DFT results

CdF2(111) surface, reaction Cd* + 2 F* + Zn(C2H5)2(g) → Cd vacancy + CdF(C2H5)(g) + ZnF(C2H5)(g) at a top Cd atom (originally bonded to 7 F), 1.50 nm² surface cell by HSE06-D3(BJ)//r2SCAN+rVV10 (remark: r2SCAN+rVV10 missed its lab check on which materials etch) -> overall reaction energy per atom removed 3.44 eV
bulk crystalline MgO in Fm-3m, etch reaction MgO(s) + 2 HCl(g) + 2 N2H4(g) → MgCl2(N2H4)2(g) + H2O(g) by RPBE//r2SCAN+rVV10 (remark: only r2SCAN+rVV10 has a lab check's verdict) -> overall reaction energy per atom removed -1.38 eV
bulk crystalline LaCl3 in P63/m, etch reaction LaCl3(s) + 2 H(Me2amd)(g) → LaCl(Me2amd)2(g) + 2 HCl(g) (Me2amd = N,N'-dimethylacetamidinate) by rev-vdW-DF2//r2SCAN+rVV10 (remark: only r2SCAN+rVV10 has a lab check's verdict) -> overall reaction energy per atom removed 3.86 eV
fivefold site on the (100) surface of ScF3, reaction Sc* + 3 F* + Htfac(g) → Sc vacancy + ScF2(tfac)(g) + HF(g) (tfac = trifluoroacetylacetonate) at a top Sc atom (originally bonded to 5 F), 1.62 nm² surface cell by r2SCAN+rVV10 (remark: this method missed its lab check on which materials etch; includes a rearrangement of the surface; the vacancy's form may be peculiar to r2SCAN+rVV10) -> overall reaction energy per atom removed 4.59 eV
GaF3(01-12) with one added GaF3 unit, reaction Ga* + 3 F* + 2 SiBr4(g) → GaFBr2(g) + 2 SiFBr3(g) at the added Ga atom (originally bonded to 6 F), 2.01 nm² cell by r2SCAN+rVV10 (remark: this method missed its lab check on which materials etch) -> overall reaction energy per atom removed 0.82 eV
MnCl2(10-14) surface, reaction Mn* + 2 Cl* + 2 PEt3(g) → Mn vacancy + MnCl2(PEt3)2(g) at a top Mn atom (originally bonded to 5 Cl), 1.58 nm² surface cell by RPBE//r2SCAN+rVV10 (remark: not checked against measurements) -> overall reaction energy per atom removed -0.38 eV
HfF4(-111) surface, reaction Hf* + 4 F* + 3 SiCl4(g) → Hf vacancy + HfFCl3(g) + 3 SiFCl3(g) at a top Hf atom (originally bonded to 6 F), 1.78 nm² surface cell by ωB97M-V//r2SCAN+rVV10 (remark: r2SCAN+rVV10 missed its lab check on which materials etch) -> overall reaction energy per atom removed 1.94 eV
CrF3(01-12) at its fivefold site, reaction Cr* + 3 F* + 2 CH4(g) → Cr vacancy + CrF(CH3)2(g) + 2 HF(g) at a top Cr atom (originally bonded to 5 F), 1.27 nm² cell by RPBE//r2SCAN+rVV10 (remark: r2SCAN+rVV10 missed its lab check on which materials etch; includes a rearrangement of the surface; its electronic state is in doubt) -> overall reaction energy per atom removed 6.27 eV
bulk SnF4 in I4/mmm, etch reaction SnF4(s) + 2 NH3(g) → SnF2(NH2)2(g) + 2 HF(g) by RPBE//r2SCAN+rVV10 (remark: only r2SCAN+rVV10 has a lab check's verdict) -> overall reaction energy per atom removed 1.09 eV